Simulation summary

Compound & Symmetry & System & measured & Functional & Remark & Result \\
\hline
cubic SrTiO3 & Pm-3m & La substituting for Sr, 1 in 8 & undoped SrTiO3 (cubic perovskite, Pm-3m): band gap = 3.2 eV & LAK & - & computed widest band gap in the vicinity of the Fermi level 2.732 eV; computed highest occupied to lowest unoccupied eigenvalue gap 0.000 eV \\
GaBSb$_{2}$ & R3m & - & - & PBEsol+D3(BJ) & - & density of states within about 0.2 eV of the Fermi energy 0.073 states/eV per atom \\
phenacite-type Ge$_{3}$N$_{4}$(0001) surface & - & film thickness 4.6 Å & - & HSE06@PBE & - & conduction band minimum below the vacuum level 5.47 eV \\
Ga$_{2}$Al$_{3}$ & C2/m & indium dopant on a gallium site, 1-in-12 replacement & - & PBEsol & doubtful & density of states within about 0.4 eV of the Fermi energy 0.359 states/eV per atom \\
Sb$_{3}$As & R-3m & neutral arsenic self-interstitial, in-plane strain: +1.5% biaxial, plane: (0001), cell size: 32 atoms, μ_As at the As-rich limit & - & optB88-vdW & doubtful: it includes the strain energy of another functional's geometry & E$_{form}$ 1.92 eV \\
WMo$_{3}$S$_{8}$ & Pmm2 & bromine dopant on a sulfur site (site 4 of 4), 1-in-16 replacement & - & rev-vdW-DF2 & - & computed widest band gap in the vicinity of the Fermi level 0.516 eV; computed highest occupied to lowest unoccupied eigenvalue gap 0.000 eV \\
In$_{2}$Al$_{2}$AsSb$_{3}$ & Pmm2 & titanium dopant on an indium site (next to 4 Sb), x_Ti = 12.5% & - & r2SCAN & - & a-axis length 4.362 Å; lattice constant b 4.404 Å; unit-cell edge length c 12.61 Å; mean dopant-site bond length (CN = 4) 2.735 Å; volume change per atom -0.537 % \\
ZrGeO$_{4}$(001) surface & I4$_{1}$/a & film thickness 10.5 Å & - & PBEsol & - & mean nearest-neighbour distance 1.835 Å; film thickness t from the outermost nuclear positions 9.690 Å; shortest interatomic contact 1.779 Å \\